1. h-BN [P63/mmc, #194], at p = 1.5 GPa: rev-vdW-DF2 electron effective mass 0.47 m_e